DFT results

* Ba2SSn4Te5 in No. 164: r2SCAN+rVV10 atomic volume 34 Å³/atom